Simulation summary

According to PET-OMat-S (machine-learned potential), Ca4In3 [R-3] has a formation energy of -0.42 eV per atom.